Computed values

| crystal | symmetry | functional | result |
|---|---|---|---|
| Ti5Pd6Al | Cmmm | r²SCAN | magnetic moment per atom 0.06 μB per atom |
| hexagonal Cu3Sb4V2 | P6_3/mmc, No. 194 | r²SCAN | B0 98 GPa |